Simulation summary

We ran PET-OMat-S (machine-learned potential) on La substituting for Sc (site 1 of 2) in Sc3Te4 in Cmmm (1 in 12) and found that its substitution energy is -0.3 eV. We ran PBEsol on In substituting for Si in Mn2Ni3Si in P63/mmc, #194 (1 in 6) and found that its substitution energy is 2.4 eV. When Mn substituting for W in TiWCo3Al3 in P-4m2 (1 in 4) is calculated with PBEsol, the substitution energy is -0.6 eV. When vanadium substituting for W (site 3 of 3) in Ti5W3C4 in R3m, #160 (1 in 12) is calculated with SevenNet-l3i5 (machine-learned potential), the substitution energy is -0.6 eV. We ran vdW-DF-cx on Co substituting for Ag in AgNCO in R-3 (1 in 6) (remark: doubtful: it includes the strain energy of another functional's geometry) and found that its substitution energy is 0.7 eV. We ran PBEsol+D3 on Si substituting for Ge in germanium(IV) sulfide in P42/nmc, #137 (1 in 8) (remark: doubtful: it includes the strain energy of another functional's geometry) and found that its substitution energy is -1.0 eV. We ran r2SCAN on Ag substituting for Rh in Ca2Rh3Pt in R-3m, #166 (1 in 12) and found that its substitution energy is 0.2 eV. When Mo substituting for Mn in Hf2MnB2 in P4/mbm, #127 (1 in 6) is calculated with HSE06, the substitution energy is -1.0 eV. We ran PBEsol on Pd substituting for Rh (5-fold site) in La2MnRh3Sb4 in C222, #21 (1 in 9) and found that its substitution energy is 0.0 eV. We ran HSE06 on Ga substituting for Al in β1-Cu3Al in Fm-3m, #225 (1 in 8) and found that its substitution energy is 0.3 eV. We ran PBEsol on Co substituting for Pt in YPt2B in P3212 (1 in 18) and found that its substitution energy is 1.4 eV. We ran PET-OMAD-S+D3(BJ) (machine-learned potential) on As substituting for P in TaP in I41md (1 in 18) and found that its substitution energy is 0.9 eV.